Simulation summary

When the gas-phase reaction LaCl3(NH2Me) → LaCl3 + MeNH2 is calculated with r2SCAN-D4//PBE0-D3(BJ) (remark: not checked against measurements), the bond-breaking enthalpy at 298 K is 123.7 kJ mol⁻¹.

We ran ωB97M-V//PBE0-D3(BJ) on the gas-phase reaction Fe(thd)2 → Fe(thd) + thd (thd: 2,2,6,6-tetramethyl-3,5-heptanedionato) (remark: not checked against measurements; a ground state's spin is unsure) and found that its bond-breaking enthalpy at 298 K is 485.9 kJ mol⁻¹, its Gibbs energy change on reaction at 298 K and 1 bar is 417 kJ mol⁻¹, its Gibbs energy change on reaction at 500 K and 1 bar is 367 kJ mol⁻¹ and its Gibbs energy change on reaction at 700 K and 1 bar is 318 kJ mol⁻¹.

We ran PBE0-D3(BJ) on the gas-phase reaction SiCl3(NHMe) → SiCl3 + NHMe (remark: not checked against measurements) and found that its bond-breaking enthalpy at 298 K is 411.6 kJ mol⁻¹ and its reaction entropy at a temperature of 298 K and a pressure of 1 bar is 170 J/(mol K).

We ran ωB97M(2)//PBE0-D3(BJ) on the gas-phase reaction SbMe2(hmds) → SbMe2 + hmds (hmds: bis(trimethylsilyl)amido) (remark: not checked against measurements) and found that its bond-breaking enthalpy at 298 K is 297.2 kJ mol⁻¹.

When the gas-phase reaction SnMe3(acac) → SnMe2(acac) + Me (acac: acetylacetonato) is calculated with ωB97M-V//PBE0-D3(BJ), the bond-breaking enthalpy at 298 K is 281.5 kJ mol⁻¹, the Gibbs energy change on reaction at 298 K and 1 bar is 234 kJ mol⁻¹, the Gibbs energy change on reaction at 500 K and 1 bar is 200 kJ mol⁻¹ and the Gibbs energy change on reaction at 700 K and 1 bar is 167 kJ mol⁻¹.

When the gas-phase reaction SiH2(NHMe2) → SiH2 + HNMe2 is calculated with CCSD(T)//PBE0-D3(BJ) (remark: not checked against measurements), the bond-breaking enthalpy at 298 K is 139.8 kJ mol⁻¹.

We ran ωB97M(2)//PBE0-D3(BJ) on the gas-phase reaction SnMe3(OiPr) → SnMe3 + OiPr (remark: not checked against measurements) and found that its bond-breaking enthalpy at 298 K is 357.0 kJ mol⁻¹.

When the gas-phase reaction Si(SiH3)Cl3 → SiCl3 + SiH3 is calculated with ωB97M-V//PBE0-D3(BJ), the bond-breaking enthalpy at 298 K is 328.2 kJ mol⁻¹, the Gibbs energy change on reaction at 298 K and 1 bar is 279 kJ mol⁻¹, the Gibbs energy change on reaction at 500 K and 1 bar is 245 kJ mol⁻¹ and the Gibbs energy change on reaction at 700 K and 1 bar is 212 kJ mol⁻¹.

We ran ωB97M-V//PBE0-D3(BJ) on the gas-phase reaction Rh(MeCp)(cod) → Rh(cod) + MeCp (cod: 1,5-cyclooctadiene) (remark: not checked against measurements; unsure, as CCSD(T) disagrees) and found that its bond-breaking enthalpy at 298 K is 382.1 kJ mol⁻¹, its Gibbs energy change on reaction at 298 K and 1 bar is 318 kJ mol⁻¹, its Gibbs energy change on reaction at 500 K and 1 bar is 273 kJ mol⁻¹ and its Gibbs energy change on reaction at 700 K and 1 bar is 228 kJ mol⁻¹.

We ran PBE0-D3(BJ) on the gas-phase reaction TiCp2Cl2 → TiCp2Cl + Cl and found that its bond-breaking enthalpy at 298 K is 299.4 kJ mol⁻¹ and its reaction entropy at a temperature of 298 K and a pressure of 1 bar is 149 J/(mol K).

We ran ωB97M-V//PBE0-D3(BJ) on the gas-phase reaction SiF3(NH2) → SiF3 + NH2 (remark: not checked against measurements) and found that its bond-breaking enthalpy at 298 K is 503.7 kJ mol⁻¹, its Gibbs energy change on reaction at 298 K and 1 bar is 458 kJ mol⁻¹, its Gibbs energy change on reaction at 500 K and 1 bar is 427 kJ mol⁻¹ and its Gibbs energy change on reaction at 700 K and 1 bar is 396 kJ mol⁻¹.

We ran ωB97M-V//PBE0-D3(BJ) on the gas-phase reaction Sn(OiPr)2 → Sn(OiPr) + OiPr (remark: not checked against measurements) and found that its bond-breaking enthalpy at 298 K is 346.7 kJ mol⁻¹, its Gibbs energy change on reaction at 298 K and 1 bar is 293 kJ mol⁻¹, its Gibbs energy change on reaction at 500 K and 1 bar is 253 kJ mol⁻¹ and its Gibbs energy change on reaction at 700 K and 1 bar is 214 kJ mol⁻¹.